Computed values

* intermetallic ZnAu2PbSn2 [R3m]: MACE-MPA-0 (machine-learned potential) Hill shear modulus 9.29 GPa, modulus of elasticity (Hill average) 26.25 GPa, elastic constant C11 70.31 GPa, elastic constant C12 48.34 GPa, elastic constant C13 44.01 GPa, elastic constant C33 51.43 GPa
* Nb4CN3 [P-3m1]: SevenNet-0 (machine-learned potential) Hill shear modulus 93.76 GPa, modulus of elasticity (Hill average) 253.5 GPa, elastic constant C11 380.9 GPa, elastic constant C12 203.2 GPa, elastic constant C13 235.6 GPa, elastic constant C33 480.4 GPa
* indium carbide (In4C3) [R-3m]: SevenNet-0 (machine-learned potential) Hill shear modulus 50.49 GPa, modulus of elasticity (Hill average) 134.6 GPa, elastic constant C11 206.7 GPa, elastic constant C12 111.1 GPa, elastic constant C13 81.57 GPa, elastic constant C33 241.8 GPa
* intermetallic RuCo7 [Cmm2]: PET-OMat-S (machine-learned potential) Hill shear modulus 98.77 GPa, modulus of elasticity (Hill average) 244.4 GPa, ν (Hill average) 0.237, speed of sound (longitudinal, polycrystalline) 5.474 km s⁻¹, aggregate shear-wave velocity V_S 3.213 km s⁻¹, θ_D from the mean sound velocity 474.8 K
* HfSn2GeN4 [Cm]: PET-OMat-S (machine-learned potential) Hill shear modulus 44.16 GPa, modulus of elasticity (Hill average) 112.6 GPa, ν (Hill average) 0.274, speed of sound (longitudinal, polycrystalline) 4.465 km s⁻¹, aggregate shear-wave velocity V_S 2.490 km s⁻¹, θ_D from the mean sound velocity 328.5 K
* Nb2SiAs [P63/mmc]: MACE-MPA-0 (machine-learned potential) Hill shear modulus 78.13 GPa, modulus of elasticity (Hill average) 200.1 GPa, elastic constant C11 215.0 GPa, elastic constant C12 89.74 GPa, elastic constant C13 134.7 GPa, elastic constant C33 234.9 GPa
* intermetallic RuCuAl [F-43m]: PET-OMat-S (machine-learned potential) Hill shear modulus 10.28 GPa, modulus of elasticity (Hill average) 30.15 GPa, elastic constant C11 157.6 GPa, elastic constant C12 144.8 GPa, elastic constant C44 14.14 GPa, ν (Hill average) 0.466
* intermetallic Fe7Co [P-6m2]: MEAM (force field) Hill shear modulus 51.73 GPa, modulus of elasticity (Hill average) 141.7 GPa, elastic constant C11 246.6 GPa, elastic constant C12 159.0 GPa, elastic constant C13 129.3 GPa, elastic constant C33 302.4 GPa
* In3P2As [P3m1]: PBE Hill shear modulus 28.60 GPa, modulus of elasticity (Hill average) 73.12 GPa, elastic constant C11 98.94 GPa, elastic constant C12 36.49 GPa, elastic constant C13 29.61 GPa, elastic constant C33 106.0 GPa
* YTiO3 [Pm-3m]: PET-OMat-S (machine-learned potential) Hill shear modulus 45.13 GPa, modulus of elasticity (Hill average) 124.9 GPa, elastic constant C11 332.3 GPa, elastic constant C12 102.6 GPa, elastic constant C44 21.27 GPa
* fcc titanium: GFN1-xTB (tight binding) Hill shear modulus 61.62 GPa, modulus of elasticity (Hill average) 163.0 GPa, elastic constant C11 222.3 GPa, elastic constant C12 118.4 GPa, elastic constant C44 69.03 GPa, ν (Hill average) 0.323 [lab value: Ti (P63/mmc): shear modulus = 44.8 GPa (polycrystal, 298 K), Young's modulus = 105 GPa (293 K), Poisson's ratio = 0.32 (commercially pure)]
* GaAl4As5 [Cm]: MACE-MPA-0 (machine-learned potential) Hill shear modulus 34.92 GPa, modulus of elasticity (Hill average) 91.59 GPa, ν (Hill average) 0.311, Vickers hardness (empirical model) 5.273 GPa, speed of sound (longitudinal, polycrystalline) 5.710 km s⁻¹, aggregate shear-wave velocity V_S 2.988 km s⁻¹